Hg2SbPO4I2 (Pm) by rVV10 (remark: doubtful: the cell and its end members may not have kept one structure) => mixing energy relative to HgSbO2I and HgPO2I in the P21/m structure 19.22 meV atom⁻¹